Calculated properties

SiBr₂Cl on the Si-terminated C49-TiSi₂(021) surface (a < c < b); rev-vdW-DF2 (remark: some starts fell apart, so it may be short-lived); net Bader charge of the adsorbate: -0.30 e; change in work function due to adsorption of one adsorbate per 1.36 nm²: 0.06 eV; largest harmonic frequency of the adsorbed species: 496 1/cm
substitutional Br on one Si site 4.2 Å below the Si-terminated TaSi₂(10-12) surface; r²SCAN+rVV10 on rescaled rev-vdW-DF2 geometries (remark: the same calculation in rev-vdW-DF2 missed its lab check on pure metals); substitution energy of Br for Si (Br referenced to gas-phase HBr minus ½ H₂, Si to solid Si): 3.65 eV
amorphous Ga-Zn oxide (Ga:Zn = 1:5), O atom (bonded to 4 Zn; 3.14 Å from the defect) at interstitial H (charge -1; as a hydroxyl; nearest metals Ga at 2.4 Å, Zn at 2.5 Å, Zn at 2.5 Å, Zn at 2.6 Å and Zn at 3.0 Å); HSE06 on r²SCAN geometries (remark: such values missed their lab check; a learned potential made the glass; it may ionize in a larger cell; metals trap two of the electrons, and in HSE06 such forms are almost never as stable as charge +1; includes a lasting rearrangement of the glass); C_Q(¹⁷O): 1.53 MHz
bare r-SnO₂(110) (r = rutile), reaction Sn* + TiF4(g) → [1 Ti in Sn's place]* + SnF4(g) at a top Sn atom (originally bonded to 5 O), 1.29 nm² cell; HSE06-D3(BJ)//r²SCAN+rVV10 (remark: not checked against measurements; sensitive to the slab's thickness); reaction energy of the conversion: 1.70 eV
gallium nitride (GaN), Zn–B defect pair (Zn_{Ga}–B_{Ga}), charge -1, C1 symmetry, local vibrational mode: the 5th highest of 8, mainly a stretch of N-B, in a phonon gap; DFT (r2SCAN) (remark: its lab check passed, but had no case like this); isotopic shift Δν in the harmonic approximation (¹⁰B relative to ¹¹B at the B atom of the defect): 7.2 1/cm; change in harmonic vibrational frequency upon ¹⁵N labeling of one ¹⁴N located 1.70 Å from the B of the defect: -6.6 1/cm
hydrogen abstraction from Ru(CH₃CH(CH₂)CH₃)Cl₃* by the Al-terminated RuAl(100) surface to form Ru(CH₃C(CH₂)CH₃)Cl₃* and H*; RPBE//rev-vdW-DF2 (remark: the barrier may be too low, as DFT didn't follow the whole path); ETS − EIS, with the adsorbed reactant as initial state: 0.49 eV
amorphous indium gallium oxide with an atomic In:Ga ratio of 1:2, O vacancy (charge +1; the missing O was bonded to 2 In and 2 Ga; nearest metals Ga at 1.7 Å, In at 2.0 Å, In at 2.4 Å, Ga at 2.5 Å and Ga at 3.4 Å); LAK on r²SCAN geometries (remark: not checked against measurements; a learned potential made the glass; this form is never the stable one in HSE06); root-mean-square width of the entire electron spin resonance spectrum arising from indium, gallium and hydrogen hyperfine interactions: 113.9 mT; overall ESR hyperfine broadening from In, Ga and H nuclei (standard deviation σ, single dominant nucleus excluded): 45.8 mT; spin PR (fraction of the ~180-atom supercell): 0.049
gas-phase reaction Ni(CO)3(NCMe) → Ni(CO)3 + MeCN, NCMe: acetonitrile; a collision-limit estimate on r²SCAN-D4//PBE0-D3(BJ) (remark: not checked against measurements); log10 k∞ (s⁻¹), upper bound, 200 °C: 8.4; log10 k∞ (s⁻¹), upper bound, 300 °C: 10.0; log10 k∞ (s⁻¹), upper bound, 400 °C: 11.1